Computed values

compound & symmetry & system & method & remark & result \\
\hline
ordered SnSi$_{2.5}$Ge$_{0.5}$C$_3$ & R3m & boron substituting for carbon (site 4 of 6), substitution level 1/18 & r²SCAN+SOC & - & DOS within ~0.4 eV of E$_F$ 0.050 states/eV per atom \\
TaWMoP3 & P-6m2 & Nb substituting for Ta (site 1 of 2), 1 in 6 & HISS & - & DOS within ~0.4 eV of E$_F$ 0.338 states/eV per atom \\
Nb-Ir-Rh compound Nb$_2$IrRh & P4/mmm & neutral niobium-on-iridium antisite, calculated in a cell of 32 atoms & r²SCAN+D3(BJ)+SOC & - & DOS within ~0.4 eV of E$_F$ 0.732 states/eV per atom \\
Pd-Au-Ni-Sn compound PdAuNiSn$_2$ & P3m1 & - & HSE06 & - & DOS within ~0.4 eV of E$_F$ 0.266 states/eV per atom \\
platinum selenide Pt$_3$Se$_4$ & I4$_1$/amd & copper substituting for platinum (6-fold site), substitution level 1/12 & HSE06 & - & DOS within ~0.4 eV of E$_F$ 0.291 states/eV per atom \\
Ir-Al compound Ir$_7$Al & Fm$\bar{3}$m & - & r²SCAN+SOC & - & DOS within ~0.4 eV of E$_F$ 0.781 states/eV per atom \\
Ca-Pt-Cu compound Ca$_3$Pt$_7$Cu$_2$ & C2/m & neutral copper-on-calcium antisite (16-fold site), calculated in a cell of 36 atoms & r²SCAN & - & DOS within ~0.4 eV of E$_F$ 0.515 states/eV per atom \\
PtCu3Al3 & R3m & neutral Pt-on-Al antisite (next to 6 Al and 6 Cu), 28-atom cell & PBEsol & - & DOS within ~0.4 eV of E$_F$ 0.376 states/eV per atom \\
Mg2RhAu & P4/mmm & Cu substituting for Au, 1 in 8 & rVV10+SOC & - & DOS within ~0.4 eV of E$_F$ 0.320 states/eV per atom \\
copper nickel oxide Cu$_3$NiO$_4$ & Fmmm & - & LDA & - & DOS within ~0.4 eV of E$_F$ 0.622 states/eV per atom; largest on-site spin moment 0.000 Bohr magnetons \\
Ga$_4$Al$_4$N$_7$As & Cm & mercury substituting for aluminum (site 3 of 4), 25% Hg substitution & r²SCAN & doubtful: the k-mesh, or the interpolation on it, may be too coarse & DOS within ~0.4 eV of E$_F$ 0.149 states/eV per atom \\
Mo2Zn9Al3 & P-3m1 & neutral Al-on-Zn antisite (next to 2 Al, 2 Mo and 6 Zn), 42-atom cell & HSE06 & - & DOS within ~0.4 eV of E$_F$ 0.245 states/eV per atom \\
zirconium tantalum carbide Zr$_3$Ta$_4$C$_7$ & C2/m & hafnium substituting for zirconium (site 1 of 2), substitution level 1/9 & HSE06 & - & DOS within ~0.4 eV of E$_F$ 0.210 states/eV per atom \\
TiRu3Al2 & P4/mmm & neutral Ti-on-Al antisite, 24-atom cell & r²SCAN & - & DOS within ~0.4 eV of E$_F$ 0.547 states/eV per atom \\
Rh-Cu-Zn compound RhCu$_2$Zn$_5$ & C2/m & - & r²SCAN+D3(BJ)+SOC & - & DOS within ~0.4 eV of E$_F$ 0.272 states/eV per atom \\
Sr2CaLaIr & P4/mmm & - & HSE06 & - & DOS within ~0.4 eV of E$_F$ 0.618 states/eV per atom \\